First-principles data

1. VBiSe4 (Cm), under 0.5 GPa pressure: PBE+D3(BJ) maximum first-shell Bi–neighbour separation r_max 2.929 Å, volume change -1.113 %
2. BiAlSc2O6 (R3), biaxially strained by +2% in the (0001) plane: HSEsol computed energy gap 3.70 eV
3. Bi2ScAlO6 (P4/mmm): PBEsol+U volume 11.7 Å^3/atom
4. Sn2GeSe3 (P-3m1), biaxially strained by -1.5% in the (10-10) plane: PBEsol lattice parameter c 9.960 Å, D_calc 6.244 g cm⁻³, average nearest-neighbor distance ⟨dNN⟩ 2.867 Å, minimum distance from Ge to its nearest neighbors 2.799 Å, maximum first-shell Ge–neighbour separation r_max 2.822 Å, lattice strain perpendicular to the (10-10) planes 1.325 %
5. TaTiC2 (R-3m): PBEsol near-Fermi-level density of states (DOS, window half-width ≈ 0.2 eV) 0.295 states/eV per atom, mean carrier speed at the Fermi energy 6.801 10⁵ m/s
6. Ga2PSb (P-4m2), biaxially strained by +3% in the (001) plane: r²SCAN computed energy gap 0.36 eV
7. α-germanium nitride, biaxially strained by -1.6% in the (0001) plane: r²SCAN static relative permittivity 9.2 [experiment: Ge3N4 (phase not stated): static permittivity = 6.5 (film)]
8. In2PAs (P-4m2), biaxially strained by -0.8% in the (110) plane: PBE computed minimum direct band gap 0.187 eV
9. barium stannate (P63/mmc): PBEsol D_calc 6.931 g cm⁻³, average nearest-neighbor distance ⟨dNN⟩ 2.211 Å, lattice parameter a 5.885 Å, lattice parameter c 14.57 Å, mean bond length between the Sn site and its 6 nearest neighbours 2.063 Å [experiment: BaSnO3 (cubic, Pm-3m): density = 7.24 g/cm³ (298 K)]
10. LaH2F (P6/mmm): PBEsol lowest q = 0 optical phonon frequency ν_opt (minus sign if imaginary) 52.65 cm^-1, mean high-frequency relative permittivity 3.972
11. Sn2Si3 (Imm2), biaxially strained by +0.5% in the (100) plane: PBEsol maximum first-shell Si–neighbour separation r_max 2.608 Å, lattice strain perpendicular to the (100) planes -0.319 %
12. CsBiO2 (C2/c): PBE (remark: without LO-TO splitting) highest-frequency Γ mode without LO–TO splitting 536 cm^-1